Computed values

- TaZn<sub>3</sub> in Pm-3m: PBEsol B<sub>0</sub> 149 GPa